Computed values

Co diffusion along the coincidence interface of Rh(111) with Ti-terminated TiN(111), matched at 16:13 surface cells, rotated by 13.9°, TiN strained by -0.4% and -0.4% by GGA-PBEsol (remark: the same calculation in r2SCAN missed its lab check; an idealized interface) → migration barrier of the pair of substitutional Co and a vacancy on Rh sites (along [-101]) 1.98 eV, migration barrier of the pair of substitutional Co and a vacancy on Rh sites (along [1-21]) 1.98 eV